Simulation summary

carbon on the silicon site near the SiO2/Si3N4 interface, layer: amorphous SiO2, distance from interface 2: 1.8 Å, bonded atoms: 1 N + 3 O
functional: HSE06
remark: one site in one model; one charge is only metastable; includes a wider rearrangement of the stack; its depth differs with its charge; this method missed its lab check
transition level above valence band of amorphous Si3N4 (0/-1): 5.57 eV
transition level below conduction band of amorphous Si3N4 (0/-1): -1.13 eV
transition level above valence band of amorphous SiO2 (0/-1): 7.91 eV
transition level below conduction band of amorphous SiO2 (0/-1): -0.44 eV